Simulation summary

With optB88-vdW, we obtain for hexagonal CoTiGe (P$\bar{6}$2m) a DOS near E$_{F}$ (about ±0.2 eV) of 0.843 states/eV per atom, a DOS spin polarization near E$_{F}$ of 12.01 % and a largest atomic spin magnetic moment of 0.283 μ_B.